Calculated properties

formula	symmetry	functional	bulk modulus B [GPa]
Pt3RhNi2Al6	No. 107	SevenNet-0 (machine-learned potential)	137